Formula & Case & Functional & Remark & Result \\
\hline
Si(100)-2×1 with the dangling bond of every dimer atom saturated by one H & etch step H2O2(g) → H2O (near the surface, with no covalent bond to it) + O (on the site's own Si and its neighbour Si), with the surface's Si-Si parted (the first reaction of H2O2 near the Si-O back bond of (*O)(*Si)(*SiH)SiH; O inserted in one of its back bonds), periodic slab with a lateral area of 1.18 nm² & HSE06-D3(BJ)//r2SCAN+rVV10 with a ωB97M-V cluster correction & not checked against measurements & adsorption energy E_ads before reaction (negative = exothermic) -0.34 eV; ΔE (separated reactants → product) -5.92 eV \\
amorphous SiO2 with 4.1 F per nm² & etch step (*O)SiF3 + CF2(g) → SiF3-CF2-*O (CF2 inserting into the Si-O back bond; once the site has reacted with 1 HF), at a site with one Si that starts bonded to F at 1.56, F at 1.57, F at 1.57 and O at 1.61 Å, whose 1.61 Å bond breaks, 1.45 nm² cell & RPBE//r2SCAN+rVV10 & not checked against measurements; one patch of a glass that a learned potential made; one site of one small amorphous model; the surface is metastable, as it has a lower form & adsorption energy E_ads before reaction (negative = exothermic) 0.06 eV; ΔE (separated reactants → product) -0.36 eV \\
clean Si(001)-2×1, with its top three layers of Ge & reaction SiH2Cl2(g) → SiHCl2* + H* (dissociative adsorption) at the two atoms of one dimer (bare Ge and bare Ge), 2.36 nm² cell & RPBE//r2SCAN+rVV10 & not checked against measurements & E_ads before reaction (negative = bound) 0.16 eV; reaction energy ΔE, separated reactants → product -0.76 eV \\
H/Ge(001)-(2×1), H-covered everywhere but the reaction site & reaction SiH3Cl(g) → SiH2Cl* + H* (dissociative adsorption) at the two atoms of one dimer (bare Ge and bare Ge), 2.56 nm² slab cell & rev-vdW-DF2//r2SCAN+rVV10 & not checked against measurements & E_ads before reaction (negative = bound) -0.37 eV; reaction energy ΔE, separated reactants → product -1.36 eV \\